Calculated properties

Formula	Symmetry	Theory	Volume [Å³ per atom]
Y3Pd2Si3	Cmcm	DFT (r2SCAN)	19.6